DFT results

| formula | functional | remark | per-path rate constant for hopping in the direction with the second-lowest barrier at 25 °C [s⁻¹] | per-path rate constant for hopping in the direction with the second-lowest barrier at 100 °C [s⁻¹] | per-path rate constant for hopping in the direction with the second-lowest barrier at 250 °C [s⁻¹] | per-path rate constant for hopping in the direction with the second-lowest barrier at 400 °C [s⁻¹] |
|---|---|---|---|---|---|---|
| one adsorbed Zr atom on an W(100) substrate | transition-state theory on r2SCAN+rVV10 | this method missed its lab check on barriers; the slab's magnetism may be an artefact | 1.1e-10 | 3.5e-06 | 0.49 | 350 |